According to r²SCAN, the (110) surface of Pr3Ni6Si2 (praseodymium nickel silicide) (space group Im-3m) (remark: on the PrNiSi side of (110), next to Pr) has an energy barrier for NH3 dissociation from the molecularly adsorbed state (r²SCAN) of 0.72 eV and an energy of the NH3 dissociation transition state with the r2SCAN functional of -0.12 eV.